| crystal | symmetry | case | method | remark | result |
|---|---|---|---|---|---|
| BeZn4S4Te | R3m, #160 | -3.6% uniaxial strain parallel to [11-20] | PET-MAD-S 1.6 (machine-learned potential) | - | strain energy 7.369 meV atom⁻¹; tension-positive uniaxial stress -3.237 GPa |
| InGa3P2Sb2 | R3m | +4.5% shear strain between [11-20] and [1-100] | HISS | - | strain energy 7.946 meV atom⁻¹; σ_shear 1.834 GPa |
| 2H-WSe2 | - | -2% uniaxial strain parallel to [0001] | r2SCAN+D3(BJ) | - | strain energy 1.630 meV atom⁻¹; tension-positive uniaxial stress -1.249 GPa |
| K3In2Br5 | I4/mmm | +3.38% shear strain between [110] and [001] | BLYP | - | strain energy 0.744 meV atom⁻¹; σ_shear 0.181 GPa |
| Al2BAs3 | I-4m2, #119 | (001)-plane biaxial strain: -1.5% | PET-OMAD-S+D3(BJ) (machine-learned potential) | - | strain energy 3.722 meV atom⁻¹; avg. in-plane stress (+ = tension) -2.122 GPa |
| chalcopyrite ZnSiP2 | I-42d | +0.5% biaxial strain in the (001) plane | DFT (r2SCAN) | - | strain energy 0.409 meV atom⁻¹; avg. in-plane stress (+ = tension) 0.742 GPa |
| Cs2HgGeSe4 | I-42m, #121 | -3.6% uniaxial deformation along [110], cell otherwise fixed | DFT (PBEsol) | - | strain energy 3.759 meV atom⁻¹; tension-positive uniaxial stress -1.103 GPa |
| La3CuSnSe7 (lanthanum copper tin selenide) | P63, #173 | (0001)-plane biaxial strain: -1.2% | MACE-MPA-0 (machine-learned potential) | - | strain energy 1.124 meV atom⁻¹; avg. in-plane stress (+ = tension) -0.513 GPa |
| HfSnPtSe6 (hafnium tin platinum selenide) | R3, #146 | (0001)-plane biaxial strain: -1.2% | r2SCAN+rVV10 | - | strain energy 2.748 meV atom⁻¹; avg. in-plane stress (+ = tension) -1.490 GPa |
| In2NAs | P-4m2, #115 | (001)-plane biaxial strain: -2.4% | PET-OMAD-S (machine-learned potential) | - | strain energy 6.375 meV atom⁻¹; avg. in-plane stress (+ = tension) -1.841 GPa |
| Si2CN4 | Aea2 | -0.5% biaxial strain in the (001) plane | r2SCAN+D4 | - | strain energy 0.780 meV atom⁻¹; avg. in-plane stress (+ = tension) -1.877 GPa |
| Ba3Lu4O9 | R32 | +1.8% shear strain between [11-20] and [1-100] | PET-OMAD-S+D3(BJ) (machine-learned potential) | - | strain energy -0.342 meV atom⁻¹; σ_shear 0.590 GPa |
| K2NiF4-type Ba2ZrO4 | - | +2% uniaxial deformation along [100], cell otherwise fixed | DFT (PBEsol) | - | strain energy 4.172 meV atom⁻¹; tension-positive uniaxial stress 4.223 GPa |
| SiSSe | Ima2 | +2% biaxial strain in the (010) plane | SCAN+rVV10 | doubtful: it relaxed to a cell whose proportions differ from the given one's by over 8% | strain energy 3.314 meV atom⁻¹; avg. in-plane stress (+ = tension) 1.053 GPa |
| Sr3Ti2ZrO9 (strontium titanium zirconium oxide) | P-3m1, #164 | ε_biax = +2.4% in the (0001) plane, all other strains zero | DFT (r2SCAN) | doubtful: two programs disagree under PBEsol | strain energy 18.47 meV atom⁻¹ |
| ordered CaSe0.25Te0.75 | Cmmm, #65 | +3% uniaxial strain parallel to [010] | DFT (PBEsol) | - | strain energy 6.924 meV atom⁻¹; tension-positive uniaxial stress 2.353 GPa |